When one impact of a neutral 75 eV Ar atom on bare Cu(111) (incident along the normal, aimed at a point 0.1 Å from the middle of the widest gap between the top atoms, on a line that passes 1.36 Å from Cu at the top and 1.47 Å from Cu at the top, slab at 0 K) is calculated with r2SCAN molecular dynamics (remark: not checked against measurements; one trajectory, not a mean), the number of substrate bonds left broken is 0.00.

When one impact of a neutral 25 eV Cl atom on rearranged form of amorphous Si3N4 with NH2 and NH (incident along the normal, on a line that passes 1.12 Å from N 4.2 Å below the top and 0.41 Å from Si 5.2 Å below the top, slab at 0 K) is calculated with r2SCAN+rVV10 on r2SCAN geometries (remark: not checked against measurements; one trajectory, not a mean; a learned potential made the glass), the ΔE_final of the relaxed Cl-holding slab and everything that left it, at rest, relative to the untouched slab plus free Cl is -1.35 eV.

We ran DFT (r2SCAN) on a C atom occupying a Si lattice site next to an O vacancy in low quartz (SiO2) (spin-polarized, total moment 0 μB at charge state -2 and 1 μB at charge state -3, not the lowest-energy structure but a metastable one at charge state -2) (remark: it has rearranged away from the named sites; an unsure charge correction; one vibration describes it poorly; such values missed their lab check) and found that its Huang–Rhys factor on the q = -2 potential energy surface, starting from the q = -3 structure is 48, its ħΩ (charge -2, -2/-3 configuration coordinate) is 42 meV and its ħΩ (charge -3, -2/-3 configuration coordinate) is 20 meV.

We ran HSE06//r2SCAN+rVV10 on the removal of one surface atom as SiH4(g) on monolayer-H-terminated 4H-SiC(000-1), one H per surface C atom, after adsorbing 12.2 H per nm² (simulation cell with a 0.98 nm² cross-section parallel to the surface) (remark: not checked against measurements; a rebuilt layer, which a real surface needn't reach; an upper bound; on the hexagonally stacked one of this polytype's two terraces) and found that its removal energy at the easiest site found, with any ligands taken from the surface is 3.69 eV.

When P on N's site next to interstitial Ga in wurtzite GaN in P63mc (charge +3, Cs symmetry, local vibrational mode: the highest of 3, mainly a stretch of Ga-P, in a phonon gap) is calculated with RPBE at r2SCAN's lattice (remark: its lab check passed, but had no case like this), the mode frequency (harmonic) is 449 1/cm.

When an unsupported (10-11)-oriented slab of 6 cation layers from the P-3m1 hexagonal polymorph of La2O3 (indexing cell 3.9 × 3.9 × 6.1 Å, surface cell 2×1, HF coverage per face: 3 per 55 Å²) is calculated with r2SCAN+rVV10 (remark: not checked against measurements; sensitive to the arrangement of H), the abs. face-to-face vacuum-level offset is 0.01 eV and the ionisation potential shift relative to the clean slab (measured from the bulk valence band maximum, averaged over the two faces) is 3.90 eV.

When a Ga atom (neighbours O at 1.85, 1.92, 1.92 and 2.04 Å; H at 1.71 Å; nearest metal Ga at 2.91 Å; 1.71 Å from the defect) at interstitial H (charge -1; as H on metal; nearest metals Ga at 1.7 Å, In at 1.8 Å, Ga at 2.3 Å, In at 2.8 Å and Ga at 3.6 Å) in amorphous In-Ga-O with In:Ga = 1:5 is calculated with LAK ΔSCF on r2SCAN geometries (remark: not checked against measurements; a learned potential made the glass; usually not the lowest form at this charge; without the cell's charged background, about 0.2 eV higher per unit of positive charge), the Ga 2p core-level shift (CLS) from the mean Ga binding energy in the pristine film is 0.24 eV.

When a F atom occupying an O lattice site next to a Zr atom occupying an Al lattice site in α-Al2O3 in R-3c, no. 167 (charge -1, spin 1/2, about C1 symmetry, nucleus: Al with 5 O at 1.89 to 2.05 Å, 3.06 Å from the atom with the most spin) is calculated with r2SCAN on HSE06 geometries (remark: the isotropic part lacks core polarization), the isotropic hyperfine parameter a for ²⁷Al is -52.1 MHz and the ²⁷Al anisotropic hyperfine constant b (A∥ = a + 2b) is 2.87 MHz.

When the removal of one surface atom as CH2(g) on diamond(111), with one H on each top C atom, after adsorbing 2.3 H per nm² (0.88 nm² cell) is calculated with RPBE//r2SCAN+rVV10 (remark: not checked against measurements; a rebuilt layer, which a real surface needn't reach; an upper bound), the removal energy at the easiest site found, with any ligands taken from the surface is 5.14 eV.

When gaseous Ru(EtCp) (name: (ethylcyclopentadienyl)ruthenium) is calculated with G0W0@ωB97X-D3(BJ)//ωB97X-D3(BJ) (remark: not checked against measurements), the BE of occupied level 7 (levels counted from the highest, degeneracies grouped) is 9.2 eV, the BE of occupied level 8 (levels counted from the highest, degeneracies grouped) is 9.6 eV, the BE of occupied level 9 (levels counted from the highest, degeneracies grouped) is 12.0 eV, the BE of occupied level 10 (levels counted from the highest, degeneracies grouped) is 12.1 eV, the BE of occupied level 11 (levels counted from the highest, degeneracies grouped) is 12.2 eV and the BE of occupied level 12 (levels counted from the highest, degeneracies grouped) is 13.1 eV.

We ran r2SCAN+rVV10 on the (110) surface of α-PbO2-type (Pbcn) TiO2 (Δμ_H2O = -1.0 eV relative to a free H2O molecule at 0 K, lowest-energy termination found) (remark: not checked against measurements) and found that its water areal density is 5.7 H2O per nm².

When a surface Hf atom (bonded to 6 O, and to O of the adsorbate; 1.4 Å below the adsorbate-free surface's top heavy atom; one of 2 alike) beside the adsorbed product of the step CCTBA → CO* + C11H10Co2O5* (CCTBA dissociates at its Co-C bond) on pristine (-111) facet of m-HfO2 (surface coverage 0.76 nm⁻²) is calculated with HSE06 ΔSCF on r2SCAN+rVV10 geometries (remark: its lab check passed, but had no case like this; the product may have lower forms; less sure for a transition metal in a compound), the Hf 4f7/2 relative binding energy (substrate line set to zero) is 0.16 eV.

We ran harmonic transition-state theory on RPBE//rev-vdW-DF2 on the CHCHCCHCHCHCC* + O* → CHCHCCCHCHCC* + OH* step on the (100) surface of Rh and found that its log10 of the forward rate constant in site⁻¹ s⁻¹ at 200 °C and unit coverages is -0.4, its log10 of the forward rate constant in site⁻¹ s⁻¹ at 300 °C and unit coverages is 1.9, its log10 of the forward rate constant in site⁻¹ s⁻¹ at 400 °C and unit coverages is 3.6 and its log10 of the backward rate constant in site⁻¹ s⁻¹ at 300 °C and unit coverages is 0.8.

We ran r2SCAN+rVV10 on polar orthorhombic (Pca21) HfO2 with Ti on 12.5% of the cation sites ((111) film at +2% biaxial strain, one quasi-random Hf28Ti4O64 cell, uniform polarization reversal with the polar and spacer layers swapping roles) (remark: not checked against measurements) and found that its ferroelectric switching energy barrier is 28.4 meV per formula unit, its relative energy of the reversed state (initial state = 0, dopants not redistributed) is -1.9 meV per formula unit, its switched charge density along c divided by two (Ps) is 41.6 μC/cm² and its out-of-plane component of the spontaneous polarization (Ps) is 23.8 μC/cm².

When Ta_i in amorphous TaN (seeded in the largest open-volume sites and relaxed, site-averaged) is calculated with DFT (r2SCAN) (remark: not checked against measurements; a learned potential made the glass; an estimate, as the glass settled further at some sites), the E_sol vs. bulk Ta is 0.42 eV.

When a Si-site vacancy close to the SiO2/Si0.5Ge0.5(001) interface with relaxed Si0.5Ge0.5 (0.8 Å into the Si0.5Ge0.5 from interface 2, at a site bonded to 1 Ge + 2 O + 1 Si) is calculated with hybrid DFT (HSE06) (remark: one site in one model; the defect moves or rebonds away from this site; this method missed its lab check; includes rebonding), the ET,vert(-1→0) − EV(Si0.5Ge0.5) is 0.09 eV, the Franck-Condon relaxation energy in charge state 0 after the vertical transition from -1 is 0.19 eV and the 1D configuration coordinate offset ΔQ, charge states 0/-1 is 18.4 amu^½ Å.

When the gas-phase ligand exchange via proton transfer Ga(CH3)3 + HN(CH3)2 → Ga(N(CH3)2)(CH3)2 + CH4 is calculated with ωB97M-V//ωB97X-D3(BJ), the ΔH_rxn at 298 K is -68.1 kJ mol⁻¹, the reaction Gibbs free energy (T = 100 °C, p = 1 bar) is -54.5 kJ mol⁻¹, the reaction Gibbs free energy (T = 200 °C, p = 1 bar) is -51.0 kJ mol⁻¹, the reaction Gibbs free energy (T = 300 °C, p = 1 bar) is -47.6 kJ mol⁻¹ and the reaction Gibbs free energy (T = 400 °C, p = 1 bar) is -44.2 kJ mol⁻¹.

We ran DFT (r2SCAN) on oxygen vacancy in TaN(001)/a-SiO2/TaN(001) stack with 4.0 extra O atoms per nm² (distance to the outermost electrode plane 5.8 Å, interface 2, in am-SiO2, coordination 2 Si, sheet density 8.0×10¹³ cm⁻²) (remark: one site in one model) and found that its formal charge state of the defect at the electrode's EF is 0.00 e and its shortest Si···Si distance across the vacancy site is 2.34 Å.

When the gas-phase abstraction by atomic O from Cu(iPr-amd), giving Cu(CH3CH(CH3)NC(CH3)NC(CH3)CH3) and OH (iPr-amd: N,N'-diisopropylacetamidinate) is calculated with transition-state theory with Eckart tunneling on PW6B95-D3(BJ)//ωB97X-D3(BJ) (remark: not checked against measurements; in ωB97M-V at 300 °C it's limited by collisions, so only an upper bound; overstated, as the saddle lies below the reactants; the pair may be trapped as a complex), the log10 of the high-pressure-limit rate constant (cm³ molecule⁻¹ s⁻¹) at 100 °C is -9.2, the log10 of the high-pressure-limit rate constant (cm³ molecule⁻¹ s⁻¹) at 200 °C is -9.2, the log10 of the high-pressure-limit rate constant (cm³ molecule⁻¹ s⁻¹) at 300 °C is -9.1 and the log10 of the high-pressure-limit rate constant (cm³ molecule⁻¹ s⁻¹) at 400 °C is -9.1.

We ran RPBE//rev-vdW-DF2 on CH3CH2OH(ad) on a Mo(110) slab preloaded with 2.3 acac ligands per nm² (1.75 nm² cell, acac: acetylacetonate) (remark: the same calculation in rev-vdW-DF2 missed its lab check on clean surfaces; the layer has a lower arrangement that the search missed; the clean surface's cell may differ in width) and found that its E_ads − E_ads(clean surface), positive if weaker is 0.32 eV.

We ran r2SCAN+rVV10 on tetragonal P42/nmc Hf0.5Zr0.5O2 with Al and Mo substituting 12.5% and 6.25% of the cations, respectively (stress-free, Hf13Zr13Al4Mo2O64 SQS supercell, one configuration) (remark: the tetragonal cell is distorted, and is tetragonal only on average) and found that its mean Al charge state from Bader partitioning, positive for electron loss is 2.59 e, its mean Hf charge state from Bader partitioning, positive for electron loss is 2.73 e, its mean Zr charge state from Bader partitioning, positive for electron loss is 2.69 e, its mean Mo charge state from Bader partitioning, positive for electron loss is 2.85 e and its mean O charge state from Bader partitioning, positive for electron loss is -1.35 e.

We ran rev-vdW-DF2 on Ti(N(CH3)2)3 adsorbed at the Si/Ti termination of Ti5Si3(0001) (remark: the program warned about an electronic state) and found that its shortest bond from adsorbate Ti to surface Ti is 2.71 Å, its d(Ti_ads–Si_surf), shortest is 2.85 Å, its d(N_ads–Ti_surf), shortest is 2.16 Å, its titanium–nitrogen bond length in the adsorbate is 2.19 Å and its carbon–nitrogen bond length in the adsorbate is 1.48 Å.

When the band of the Ge-N stretch of N bonded to two C and Ge (one mode per cell) at the reacting site after the step Hf(NMe2)4 → Hf(NMe2)3* + NMe2* on clean germanium (100) surface with p(2×2) dimer buckling (cell covering 1.3 square nanometres) is calculated with DFT (PBEsol) (remark: another conformer than in r2SCAN+rVV10; the product may have lower forms), the harmonic normal-mode frequency is 527 1/cm.

When SiH2I2 adsorbed on the Si-terminated (10-12) face of NbSi2 after preadsorption of 3.9 N(CH3)2 species per nm² (1.53 nm² of surface per periodic cell) is calculated with r2SCAN+rVV10//rev-vdW-DF2 (remark: the same calculation in rev-vdW-DF2 missed its lab check on clean surfaces; an adsorbed state may be short-lived; it may split as it lands; an adsorbate has partly split; it binds differently on the clean surface), the E_ads − E_ads(clean surface), positive if weaker is 1.22 eV.